Computed values

Sb3Se2 (R-3m) by r2SCAN+rVV10 -> ε″ (interband, 3 eV) 22, ε″ (interband, 5 eV) 4.6
Al4AuGe2Y (R-3m, rhombohedral) by r²SCAN -> ε″ (interband, 0.5 eV) 18, ε″ (interband, 0.75 eV) 15, ε″ (interband, 1 eV) 8.6, ε″ (interband, 1.25 eV) 10, ε″ (interband, 1.5 eV) 14, ε″ (interband, 2 eV) 16
Ir2LaTiZr (I-4m2, tetragonal) by r²SCAN -> ε″ (interband, 3 eV) 14, ε″ (interband, 5 eV) 14
CuRu3Y4 (P4/mmm, tetragonal) by r²SCAN -> ε″ (interband, 0.5 eV) 82, ε″ (interband, 0.75 eV) 48, ε″ (interband, 1 eV) 30, ε″ (interband, 1.25 eV) 22, ε″ (interband, 1.5 eV) 18, ε″ (interband, 2 eV) 16
Fe6Sn6Ti (P6/mmm, hexagonal) by r²SCAN -> ε″ (interband, 3 eV) 18, ε″ (interband, 5 eV) 11
InIr2Nb2 (P4/mbm, tetragonal) by r²SCAN -> ε″ (interband, 3 eV) 24, ε″ (interband, 5 eV) 17
CCuIrY2 (P4/mmm, tetragonal) by r²SCAN -> ε″ (interband, 3 eV) 11, ε″ (interband, 5 eV) 6.7
Sr3Cu2Zn9 (Immm) by r²SCAN -> ε″ (interband, 3 eV) 7.8, ε″ (interband, 5 eV) 4.2
NbZn4Zr (F-43m, cubic) by r²SCAN -> ε″ (interband, 0.5 eV) 67, ε″ (interband, 0.75 eV) 45, ε″ (interband, 1 eV) 43, ε″ (interband, 1.25 eV) 30, ε″ (interband, 1.5 eV) 29, ε″ (interband, 2 eV) 19
AuGa2Rh2 (P4/mbm, tetragonal) by r²SCAN -> ε″ (interband, 3 eV) 9.0, ε″ (interband, 5 eV) 7.2
CaLa2ScSe4 (P2/m, monoclinic) by r2SCAN+rVV10 -> ε″ (interband, 3 eV) 1.1, ε″ (interband, 5 eV) 7.7
Ga3La3Rh2 (P-62m, hexagonal) by r²SCAN -> ε″ (interband, 3 eV) 12, ε″ (interband, 5 eV) 5.7
Au6MgPd5 (Cmmm, orthorhombic) by r²SCAN -> ε″ (interband, 3 eV) 11, ε″ (interband, 5 eV) 5.0
HfTa4Nb (P-3m1) by r²SCAN -> ε″ (interband, 0.5 eV) 92, ε″ (interband, 0.75 eV) 26, ε″ (interband, 1 eV) 16, ε″ (interband, 1.25 eV) 12, ε″ (interband, 1.5 eV) 9.2, ε″ (interband, 2 eV) 5.3
AlCu6Si (Pmm2, orthorhombic) by r²SCAN -> ε″ (interband, 0.5 eV) 94, ε″ (interband, 0.75 eV) 50, ε″ (interband, 1 eV) 21, ε″ (interband, 1.25 eV) 11, ε″ (interband, 1.5 eV) 7.9, ε″ (interband, 2 eV) 4.5
La2Pt3AlSi4 (P-4m2) by r²SCAN -> ε″ (interband, 0.5 eV) 49, ε″ (interband, 0.75 eV) 29, ε″ (interband, 1 eV) 23, ε″ (interband, 1.25 eV) 16, ε″ (interband, 1.5 eV) 15, ε″ (interband, 2 eV) 14
SrNi2Si2 (Cmcm) by r²SCAN -> ε″ (interband, 3 eV) 7.8, ε″ (interband, 5 eV) 6.6
Co8In (I4/mmm, tetragonal) by r²SCAN -> ε″ (interband, 0.5 eV) 90, ε″ (interband, 0.75 eV) 47, ε″ (interband, 1 eV) 39, ε″ (interband, 1.25 eV) 32, ε″ (interband, 1.5 eV) 28, ε″ (interband, 2 eV) 23
InSe2Y3 (Immm, orthorhombic) by r2SCAN+rVV10 -> ε″ (interband, 0.5 eV) 18, ε″ (interband, 0.75 eV) 26, ε″ (interband, 1 eV) 23, ε″ (interband, 1.25 eV) 20, ε″ (interband, 1.5 eV) 14, ε″ (interband, 2 eV) 11
ClH3Pu2 (P-3m1, trigonal) by r²SCAN -> ε″ (interband, 3 eV) 3.3, ε″ (interband, 5 eV) 3.2
BaNi5P2 (Immm, orthorhombic) by r²SCAN -> ε″ (interband, 3 eV) 8.9, ε″ (interband, 5 eV) 5.0
WZn3Zr4 (P4/mmm, tetragonal) by r²SCAN -> ε″ (interband, 3 eV) 18, ε″ (interband, 5 eV) 10
Ti2AuAl2 (P4/mbm) by r²SCAN -> ε″ (interband, 3 eV) 13, ε″ (interband, 5 eV) 11
V4Al2CN (P-3m1) by r²SCAN -> ε″ (interband, 3 eV) 16, ε″ (interband, 5 eV) 12
MoPtTiZr (F-43m, cubic) by r²SCAN -> ε″ (interband, 3 eV) 20, ε″ (interband, 5 eV) 11
Mg2Ir12P7 (P-6) by r²SCAN -> ε″ (interband, 0.5 eV) 56, ε″ (interband, 0.75 eV) 29, ε″ (interband, 1 eV) 21, ε″ (interband, 1.25 eV) 24, ε″ (interband, 1.5 eV) 17, ε″ (interband, 2 eV) 18
LaTe8Y6 (Fm-3m, cubic) by r2SCAN+rVV10 -> ε″ (interband, 3 eV) 4.5, ε″ (interband, 5 eV) 9.2
Ca3Ni2P3 (Cmcm) by r²SCAN -> ε″ (interband, 3 eV) 7.2, ε″ (interband, 5 eV) 6.1
IrNi2Pt (R-3m, rhombohedral) by r²SCAN -> ε″ (interband, 0.5 eV) 141, ε″ (interband, 0.75 eV) 104, ε″ (interband, 1 eV) 68, ε″ (interband, 1.25 eV) 42, ε″ (interband, 1.5 eV) 34, ε″ (interband, 2 eV) 23
Ge3Pd4SnY2 (P-4m2, tetragonal) by r²SCAN -> ε″ (interband, 3 eV) 8.9, ε″ (interband, 5 eV) 7.3
Pd3Sc2Si4 (Cmce, orthorhombic) by r²SCAN -> ε″ (interband, 3 eV) 13, ε″ (interband, 5 eV) 8.7
Pd2PtTi2 (Cmcm, orthorhombic) by r²SCAN -> ε″ (interband, 0.5 eV) 73, ε″ (interband, 0.75 eV) 36, ε″ (interband, 1 eV) 26, ε″ (interband, 1.25 eV) 20, ε″ (interband, 1.5 eV) 17, ε″ (interband, 2 eV) 20